{"compound": "La5NS4", "space_group": "I4/mmm", "system": "(110) surface, 11.5 Å film", "method": "HISS", "calculated band gap Eg [eV]": 0.0}